{"formula": "PbHf3N", "sg": "Pm-3m", "xc": "r²SCAN", "mass density [g/cm^3]": 13.90, "decomposition energy ΔEd (compound minus competing phases) [meV atom⁻¹]": 297, "cohesive energy (E_coh) [eV/atom]": 5.91, "density of states at the Fermi energy [per eV per atom]": 1.24}
{"formula": "Cu2Rh", "sg": "P-3m1", "xc": "r²SCAN+rVV10", "enthalpy of formation [eV/atom]": 0.04}
{"formula": "ThGe", "sg": "Fm-3m", "xc": "GGA-PBEsol", "incompressibility [GPa]": 94}
{"formula": "Si4TeS3", "sg": "P-1", "xc": "HSE06", "calculated lowest direct bandgap [eV]": 0.65}
{"formula": "calcium tellurite (CaTeO3)", "sg": "P21", "case": "(100) facet", "xc": "G0W0@r²SCAN, with the vacuum from r²SCAN", "G0W0 electron affinity of the most stable surface [eV]": 1.93, "ionisation potential of the most stable crystal face from one-shot GW [eV]": 7.48}
{"formula": "ZnTi2B2", "sg": "Cmmm", "xc": "GGA-PBEsol", "magnetic moment [μ_B/atom]": 0.00}
{"formula": "Sn2Zn2SbP3", "sg": "C2", "xc": "DD-r²SCANH with spin-orbit coupling", "excess of the smallest direct bandgap over the fundamental bandgap at the DD-r2SCANH level [eV]": 0.00}
{"formula": "Sc6Se2S", "sg": "P21/c", "case": "(10-3) facet", "xc": "r²SCAN", "specific surface energy [J/m^2]": 1.07}
{"formula": "Cu28TmLa3O48", "sg": "Fm-3", "case": "element: Tm", "xc": "r²SCAN+U, harmonic", "single-axis r.m.s. atomic displacement √⟨u²⟩ of Tm at T = 298 K (r2SCAN with Hubbard U) [angstrom]": 0.077}
{"formula": "AuCa35N12Te18", "sg": "P1", "xc": "r²SCAN+rVV10", "enthalpy of formation [eV/atom]": -1.52}
{"formula": "In7AlSe20", "sg": "Cm", "case": "(20-1) surface", "xc": "r²SCAN+rVV10", "remark": "perhaps lowered by a distortion", "specific surface energy [J/m^2]": 0.16}
{"formula": "ZrTi2Ni9", "sg": "R-3m", "case": "(02-21) surface, no spin", "xc": "r²SCAN", "specific surface energy [J/m^2]": 2.42}
{"formula": "CuLiCl4", "sg": "P21/c", "xc": "an optimally tuned hybrid (PBE-based, with a spin-orbit correction)", "calculated Eg^dir − Eg (optimally tuned hybrid) [eV]": 0.17}
{"formula": "YGd3O6", "sg": "R-3", "xc": "HSE06, on the structure from r²SCAN, of the electrons alone, at long wavelengths", "Δn": 0.015, "RI": 1.920}
{"formula": "Sc4Se2S3", "sg": "C2/m", "case": "(101) facet", "xc": "r²SCAN", "electron work function [eV]": 3.57}
{"formula": "Ga3Mg3N5", "sg": "P-1", "xc": "r²SCAN", "hydrogenic donor ionization energy ED [meV]": 15.4, "aB* of a hydrogen-like donor [angstrom]": 33.0, "static relative permittivity εr screening a point charge": 14.2}